Fe3N2 [I4/mmm], spins alternating (100) planes by r2SCAN => magnetization M 0.00 μB/atom
B20 CrGe, ε = +1.5% along [111], all other strain components zero by PBEsol => magnetization M 0.39 μB/atom